- asymmetric 61.9° grain boundary (1 -5 5)/(-7 -1 1) (Σ17) in bcc Nb: LAK + Landauer transport (remark: the same calculation in r2SCAN missed its lab check; may depend on the cell's size) RA product 0.696 fΩ m², mean electron reflection probability for incidence from the (1 -5 5) grain 56.0 %, mean electron reflection probability for incidence from the (-7 -1 1) grain 57.3 %, G/A (Landauer) 0.8134 ×10¹⁵ S/m²
- unsupported (101) slab of rutile TiO2 (space group P42/mnm) containing 5 cation layers, bare surfaces: r²SCAN+rVV10 (remark: the same calculation in HSE06 missed its lab check; the k-mesh can miss a band edge) ionization energy from the bulk VBM averaged over both surfaces 6.79 eV
- clean InP(110), reaction Te (adatom) + P (top layer) → Te (top layer) + P (adatom) (an adatom's exchange into the top layer), 1.47 nm² cell: r²SCAN+rVV10 ZPE correction to E_a -0.02 eV, zero-point energy correction to the reaction energy -0.01 eV
- amorphous Al2O3 surface with an OH density of 7.2 nm⁻², reaction HfCpCl3 → Hf(C5H5)Cl2* + Cl* (with one of the surface's OH pulled off it and onto the Hf in the product's settled form; HfCpCl3 = trichloro(cyclopentadienyl)hafnium), A = 1.11 nm², P = 10 Pa: transition-state theory on ωB97M-V//r²SCAN+rVV10 (remark: r2SCAN+rVV10 missed its lab check on sticking probabilities; includes a surface proton's move; one patch of a glass that a learned potential made; other bonds change too; the saddle may be that of another motion; the slab has a lower form) log10 of the rate constant from the adsorbed state in s⁻¹ at 250 °C 2.8
- w-CoO(0001) with a bridging OH density of 5.7 × 10¹⁴ cm⁻² (Co native oxide model), reaction aniline → NHPh* + H* (by N-H scission), A = 1.40 nm², P = 10 Pa: transition-state theory on r²SCAN+rVV10 (remark: this method missed its lab check on sticking probabilities; a lower path may exist; includes a rearrangement of the surface; the product can fall back, so it assumes a further step that takes 1 s; with estimated vibrations) log10 of the net rate per site in s⁻¹ at 150 °C, ignoring competing reactions -5.6, log10 of the net rate per site in s⁻¹ at 250 °C, ignoring competing reactions -5.1, log10 of the net rate per site in s⁻¹ at 350 °C, ignoring competing reactions -6.4, log10 of the net rate per site in s⁻¹ at 450 °C, ignoring competing reactions -7.5
- cyclo[C(CH2CH3)(Si)CHCHCHCH] adsorbed on Ni/Si-terminated NiSi(010) (axes b < a < c): rev-vdW-DF2 nearest surface Ni distance from adsorbate Si 2.27 angstrom, minimum Si(ads)-Si(surf) bond distance 2.29 angstrom, nearest surface Si distance from adsorbate C 1.93 angstrom, nearest surface Ni distance from adsorbate C 2.15 angstrom, d_max(C-C) within the adsorbate 1.56 angstrom, d(C–Si) in the adsorbate 2.00 angstrom
- pair of neutral B and Os atoms in vacuum, pair energy minus the sum of the isolated-atom energies, lowest state found: scalar-relativistic ωB97M-V (remark: not checked against measurements; lacks spin-orbit coupling, which matters here) interatomic potential energy U(r) at r = 1.3 Å 3.581 eV, interatomic potential energy U(r) at r = 1.4 Å -0.173 eV, interatomic potential energy U(r) at r = 1.5 Å -2.401 eV
- indium-doped zinc blende Ga0.75Sc0.25N, 4.17 at.% on the cation sublattice, cell and ions relaxed to zero stress, single Ga34Sc12In2N48 SQS cell: r²SCAN (remark: not checked against measurements) a-axis lattice constant 4.613 angstrom